1. orthorhombic Ta$_{2}$O$_{5}$(010) slab in Cmmm, No. 65, slab thickness = 6.5 Å: CHGNet 0.3.0 (machine-learned potential) specific surface energy 0.50 J m⁻²